When cubic MgNiAl2 (space group Fm-3m) is calculated with PBE, the density is 3.86 g/cm³, the energy above competing phases is 265 meV/atom, the cohesive energy is 3.40 eV/atom and the states at Fermi level is 0.46 per eV per atom. When C15 LaIr2 is calculated with r2SCAN, the energy of formation is -0.8 eV per atom. When rhombohedral KNi4F12 (space group R3) is calculated with r2SCAN+U, the net moment is 0.3 μB per atom. When U5SiSb3 (space group P63/mcm) is calculated with PBE, the volume is 24 Å³ per atom.